First-principles data

| Compound | Symmetry | System | Functional | Theoretical band gap [eV] |
|---|---|---|---|---|
| TiGeO4 | Cmmm, No. 65 | +2% (100) biaxial strain | GW (G0W0@PBEsol) | 2.62 |